Calculated properties

amorphous SiO<sub>2</sub> with 4.1 OH per 100 Å² of surface, reaction O-H* + MoCl5 → O-MoCl4* + HCl at a full inhibitor layer of (dimethylamino)dimethyl(3,3,3-trifluoropropyl)silane (bound by SiMe2(C2H4CF3)(NMe2) + H* → SiC5H10F3* + C2H7N; 2.1 per nm²), less one molecule per cell,, A = 1.45 nm² per cell; r2SCAN+rVV10 (remark: one patch of a glass that a learned potential made; the slab has a lower form); d(H–Cl) of the reacting pair at the TS: 1.47 Å; d(Mo–O) of the reacting pair at the TS: 2.03 Å; d(O–H) of the reacting pair at the TS: 1.32 Å; d(Mo–Cl) of the reacting pair at the TS: 2.66 Å
amorphous HfO<sub>2</sub> with 6.7 OH per 100 Å² of surface, reaction O-H* + HfCp(OMe)3 → O-Hf(C5H5)(OMe)2* + MeOH (HfCp(OMe)3 = (cyclopentadienyl)trimethoxohafnium) at a full inhibitor layer of aniline (bound by aniline + OH* → C6H6N* + H2O; 4.2 per nm²), 1.19 nm² supercell, gas pressure 10 Pa; transition-state theory on ωB97M-V//r2SCAN+rVV10 (remark: not checked against measurements; a surface atom is drawn up, over an unknown barrier; an unconfirmed saddle; one patch of a glass that a learned potential made; with estimated vibrations); log10 of the surface reaction rate constant relative to the adsorbed state, k in s⁻¹, T = 250 °C: -15.2
bare TiN(100) slab, bis(ethylcyclopentadienyl)ruthenium adsorbed on a full inhibitor layer of acetone (bound by acetone → C3H5O* + ½ H2; 3.4 per nm²), 1.78 nm² supercell, gas pressure 10 Pa; transition-state theory on rev-vdW-DF2//r2SCAN+rVV10 (remark: not checked against measurements; with estimated vibrations); log10 θ<sub>eq</sub> of the intact molecule at 250 °C, neglecting reactions: -9.3
bare (110) face of tungsten, reaction [C4H9S]* + HfI4 → I* + [C4H9S]HfI3 at a full inhibitor layer of butanethiol (bound by BuSH → C4H9S* + ½ H2; 6.1 per nm²), A = 1.48 nm² per cell; optB88-vdW//r2SCAN+rVV10 (remark: not checked against measurements; an inhibitor lifts off the surface, over an unknown barrier; from a constrained structure, not a true saddle); ΔE<sub>TS</sub> (vs. separated reactants): 3.40 eV; E<sub>a</sub> from the adsorbed state: 3.98 eV
bare (110) face of copper, reaction [C5H14NSi]* + HfCl4 → Cl* + [C5H14NSi]HfCl3* at a full inhibitor layer of (dimethylamino)trimethylsilane (bound by SiMe3(NMe2) → SiC5H14N* + ½ H2; 1.9 per nm²), 1.08 nm² supercell, gas pressure 10 Pa; transition-state theory on rev-vdW-DF2//r2SCAN+rVV10 (remark: not checked against measurements; from a constrained structure, not a true saddle; the product can fall back, so it assumes a further step that takes 1 s; the top may be a constrained point on the way into the layer; with estimated vibrations); log10 of the net rate per site in s⁻¹ at 150 °C, ignoring competing reactions: -3.1; log10 of the net rate per site in s⁻¹ at 250 °C, ignoring competing reactions: -4.9; log10 of the net rate per site in s⁻¹ at 350 °C, ignoring competing reactions: -6.0
bare (0001) face of ruthenium, reaction MoOCl4 → MoCl4* + O*, A = 1.01 nm² per cell; optB88-vdW//r2SCAN+rVV10 (remark: not checked against measurements); reaction energy with the products still adsorbed and the surface annealed, referenced to the separated reactants: -4.46 eV